Calculated properties

Formula  Symmetry  Case  Method  Remark  Result
HfBa2S4  Pbam, no. 55  -  mBEEF  -  hole mass (harmonic mean over directions) 0.700 m_e
GaAl3BP5  Cm, no. 8  ε_[001] = -1%, uniaxial  DFT-PBEsol  -  hole mass (harmonic mean over directions) 0.298 m_e; energy relative to the unstrained cell 0.631 meV/atom; uniaxial stress, positive in tension -1.069 GPa
C12O12Ru4S4  I-43m  -  TASK  doubtful  hole mass (harmonic mean over directions) 7.767 m_e
BiInCs2Br6  Fm-3m, no. 225  biaxially strained by +2% in the (001) plane  DFT-r2SCAN  -  hole mass (harmonic mean over directions) 0.106 m_e; energy relative to the unstrained cell 3.783 meV/atom; mean in-plane stress, positive in tension 0.744 GPa
CdPb3S2Se2  R3m, no. 160  biaxially strained by -2.25% in the (11-20) plane  TASK  -  hole mass (harmonic mean over directions) 0.327 m_e
Cu3AgCd2Si2S8  C2  -  OFR2  -  hole mass (harmonic mean over directions) 0.680 m_e
PbSnAlKO6  R3, no. 146  -  DFT (LDA)  doubtful  hole mass (harmonic mean over directions) 3.335 m_e
Xe  Im-3m  -  HSE06+D3  doubtful  hole mass (harmonic mean over directions) 2.031 m_e
C5FeO5  C2/c, no. 15  ε_biax = +2% in the (001) plane, all other strains zero  r2SCAN+D3(BJ)  doubtful  hole mass (harmonic mean over directions) 7.377 m_e
CO2  Pa-3  at 0.5 GPa  r2SCAN+D3(BJ)  doubtful  hole mass (harmonic mean over directions) 4.015 m_e
InTeF  P-1, no. 2  -  vdW-DF  -  hole mass (harmonic mean over directions) 0.305 m_e
Al2Se3  Pna21  +0.8% uniaxial strain along [100]  DFT-PBEsol  -  hole mass (harmonic mean over directions) 0.311 m_e; energy relative to the unstrained cell 0.374 meV/atom; uniaxial stress, positive in tension 0.746 GPa